Pb diffusion along the coincidence interface between Rh (111) and the Al-terminated (0001) face of α-Al2O3 (matched at 3:1 surface cells, rotated by 30°, Al2O3 strained by -2.2% and -2.2%) was studied in PBEsol (remark: the same calculation in r2SCAN missed its lab check; an idealized interface; the cell's two interfaces act on each other across the thin layer), where its vacancy-mediated migration barrier of substitutional Pb on Rh sites along [-101], as an Pb–vacancy pair equals 2.11 eV and its vacancy-mediated migration barrier of substitutional Pb on Rh sites along [1-21], as an Pb–vacancy pair equals 2.11 eV.